First-principles data

Q: What does r²SCAN+D4 give for ClCuHgSe (Pmc21, orthorhombic)?
A: The formation energy is -0.46 eV per atom.

Q: What does r²SCAN give for CuLi2N (P6/mmm, hexagonal)?
A: The formation energy is -0.33 eV per atom.